DFT results

r2SCAN+rVV10 predicts that Ru5Rh7 [Cmmm] has a heat of formation of 0.03 eV/atom.
r2SCAN+rVV10 predicts that Sc2GeTe4 [C2/m] has a heat of formation of -0.99 eV/atom.
B3LYP predicts that Si16SeS31 [C2] has a heat of formation of -0.69 eV/atom.
r2SCAN meta-GGA gives Nd2InTe [Cmcm] a heat of formation of -1.20 eV/atom.
r2SCAN+U+rVV10 gives Ruddlesden-Popper Sr2TiO4 [I4/mmm] a heat of formation of -3.39 eV/atom. Measurements on it find a formation enthalpy of -2287.4 kJ/mol (298 K).
r2SCAN meta-GGA gives Mn2Fe5Al [I4/mmm] a heat of formation of -0.04 eV/atom.
r2SCAN meta-GGA predicts that YZr26O54 [Fm-3m] has a heat of formation of -3.67 eV/atom.
HSE06 hybrid DFT gives Ba8Ca7La8Bi8ZnO48 [C2/m] a heat of formation of -2.37 eV/atom.
HSE06+D3 gives InB31N32 [Imm2] a heat of formation of -1.21 eV/atom.
r2SCAN meta-GGA predicts that Ti8AlC4 [P63/mmc] has a heat of formation of -0.75 eV/atom.
r2SCAN meta-GGA gives Zr2Ni3Rh3 [Pmmm] a heat of formation of -0.60 eV/atom.
r2SCAN meta-GGA predicts that V4W3Mo4 [C2/m] has a heat of formation of -0.10 eV/atom.
r2SCAN meta-GGA predicts that Nb3Ni3C [Fd-3m] has a heat of formation of -0.33 eV/atom.
r2SCAN meta-GGA gives Ba4Y2O7 [P21/c] a heat of formation of -3.12 eV/atom.
r2SCAN meta-GGA gives Co3Sn4 [C2/m] a heat of formation of 0.07 eV/atom.
r2SCAN meta-GGA gives gallium selenide (GaSe) [Pnnm] a heat of formation of -0.59 eV/atom. Measurements on GaSe (phase not stated) find a formation enthalpy of -35 kcal/mol (298 K, combustion calorimetry).